Simulation summary

formula  space group  system  method  remark  result
wurtzite AlN  P63mc  +1% uniaxial strain along [1-100]  MEAM (force field)  -  strain energy E_s 0.606 meV/atom; σ (uniaxial, tension positive) 1.867 GPa
GaAl3As4  P-43m, no. 215  +4.5% biaxial strain parallel to (111)  LDA (VWN)  doubtful: it includes the strain energy of another functional's geometry  strain energy E_s 80.63 meV/atom
Ga2In2P3Sb  Amm2, no. 38  +4.5% shear, axes [001] and [010]  GGA-PBEsol  -  strain energy E_s 6.623 meV/atom; shear stress 1.903 GPa
HfTi2V2N5  R3m  +1.6% biaxial strain in the (0001) plane, other dimensions held  GFN1-xTB (tight binding)  doubtful: it relaxed to a cell whose proportions differ from the given one's by over 8%  strain energy E_s 8.169 meV/atom; mean biaxial stress (tension positive) 8.284 GPa
calcite-type nitrate of soda  -  uniaxially strained by +0.5% along [11-20]  GGA-PBEsol  -  strain energy E_s 0.012 meV/atom; σ (uniaxial, tension positive) 0.196 GPa
A15 V3Ge  Pm-3n  +2% uniaxial strain along [111]  PET-OMAD-S (machine-learned potential)  -  strain energy E_s 2.747 meV/atom; σ (uniaxial, tension positive) 3.436 GPa
Cu3NbSe3S  R3m  +2% biaxial strain in the (11-20) plane  PET-MAD-S 1.6 (machine-learned potential)  -  strain energy E_s 3.744 meV/atom; mean biaxial stress (tension positive) 1.349 GPa
BiNaO2  R-3m, no. 166  +4.5% biaxial strain parallel to (10-10)  GGA-PBE  -  strain energy E_s 21.58 meV/atom; mean biaxial stress (tension positive) 4.720 GPa
33R-carborundum  R3m, no. 160  -3% [1-100] uniaxial strain, lateral dimensions fixed  PET-OMat-S (machine-learned potential)  -  strain energy E_s 14.66 meV/atom; σ (uniaxial, tension positive) -15.27 GPa
MgNb2O6  P-421m  +2.25% uniaxial strain along [110], other dimensions held  MACE-MPA-0 (machine-learned potential)  -  strain energy E_s 5.922 meV/atom; σ (uniaxial, tension positive) 6.788 GPa
SnGeSi2O8  Cmm2, no. 35  -1.6% biaxial strain parallel to (100)  rigid-ion Morse (force field)  -  strain energy E_s 8.773 meV/atom; mean biaxial stress (tension positive) -9.452 GPa
Pb3Se2Te  P-3m1  +0.75% biaxial strain in the (0001) plane  PW91  -  strain energy E_s 0.712 meV/atom; mean biaxial stress (tension positive) 0.488 GPa
MoWTe4  -  2D sheet, uniaxial ε = +2% along the shortest lattice translation  MACE-MPA-0 (machine-learned potential)  -  strain energy E_s 2.523 meV/atom; in-plane uniaxial stress (+ tensile, − compressive) 1.083 N/m
Ga3InCu4O8  P-3m1, no. 164  -2% biaxial strain parallel to (10-10)  SevenNet-l3i5 (machine-learned potential)  -  strain energy E_s 10.05 meV/atom; mean biaxial stress (tension positive) -6.825 GPa
Ti4Hf3N7  Immm, no. 71  +1.2% shear, axes [100] and [010]  PET-OMat-S (machine-learned potential)  -  strain energy E_s 0.554 meV/atom; shear stress 1.432 GPa
CuPd3  Cmmm, no. 65  -1.6% biaxial strain parallel to (001)  GGA-PBEsol  doubtful  strain energy E_s 7.154 meV/atom
β-gallium(III) nitride  -  +3% biaxial strain parallel to (001)  GFN1-xTB (tight binding)  -  strain energy E_s 10.41 meV/atom; mean biaxial stress (tension positive) 4.192 GPa
Si5GeN8  Cc, no. 9  +4.5% shear, axes [001] and [010]  PET-OMAD-S (machine-learned potential)  -  strain energy E_s 7.768 meV/atom; shear stress 5.136 GPa
WAsBr  -  2D sheet, isotropic in-plane strain of +0.5%  r²SCAN  -  strain energy E_s 0.520 meV/atom; average in-plane stress (tensile positive) 0.617 N/m
TaMoCo6  P-6m2  -0.75% biaxial strain in the (0001) plane  PET-OMat-S (machine-learned potential)  -  strain energy E_s 2.100 meV/atom; mean biaxial stress (tension positive) -3.858 GPa
TiWO5  Amm2  +3% biaxial strain in the (010) plane, other dimensions held  LDA  -  strain energy E_s 35.56 meV/atom; mean biaxial stress (tension positive) 14.41 GPa
Au3In5Sn3Sb  Amm2  +1.5% biaxial strain in the (001) plane  MACE-MPA-0 (machine-learned potential)  -  strain energy E_s 1.922 meV/atom; mean biaxial stress (tension positive) 0.741 GPa
willemite-II trisilicon tetranitride  -  -1.2% biaxial strain parallel to (111)  GFN1-xTB (tight binding)  -  strain energy E_s 4.105 meV/atom; mean biaxial stress (tension positive) -5.340 GPa
ZnSnPAs  Pmm2  +1% uniaxial strain along [010]  revPBE+D3(BJ)  -  strain energy E_s 0.696 meV/atom; σ (uniaxial, tension positive) 0.965 GPa
Zn3CdO4  Amm2, no. 38  +3% biaxial strain parallel to (001)  SevenNet-l3i5+D3(BJ) (machine-learned potential)  -  strain energy E_s 4.436 meV/atom; mean biaxial stress (tension positive) 1.739 GPa
NiPtFe2  Pmmm, no. 47  +4.5% biaxial strain parallel to (010)  PET-OMat-S (machine-learned potential)  -  strain energy E_s 29.09 meV/atom; mean biaxial stress (tension positive) 7.614 GPa
Na4H3F  Pm-3m  +1% uniaxial strain along [110]  PET-OMat-S (machine-learned potential)  -  strain energy E_s 0.223 meV/atom; σ (uniaxial, tension positive) 0.513 GPa
alpha-gallia  -  +1.6% biaxial strain parallel to (0001)  MACE-MPA-0 (machine-learned potential)  -  strain energy E_s 6.410 meV/atom; mean biaxial stress (tension positive) 6.322 GPa
hexagonal chromium disilicide  -  uniaxially strained by +1% along [0001]  SevenNet-0 (machine-learned potential)  -  strain energy E_s 0.682 meV/atom; σ (uniaxial, tension positive) 1.728 GPa
Sn3CuAu2  C2/m, no. 12  +2% [010] uniaxial strain, lateral dimensions fixed  MACE-MPA-0 (machine-learned potential)  -  strain energy E_s 2.441 meV/atom; σ (uniaxial, tension positive) 1.713 GPa
Ni8CoFe3  Pmmm, no. 47  -1.5% biaxial strain parallel to (100)  MACE-MPA-0 (machine-learned potential)  -  strain energy E_s 4.712 meV/atom; mean biaxial stress (tension positive) -4.687 GPa
SiSn  C2/c, no. 15  -1% biaxial strain parallel to (001)  MACE-MPA-0 (machine-learned potential)  -  strain energy E_s 1.296 meV/atom; mean biaxial stress (tension positive) -0.769 GPa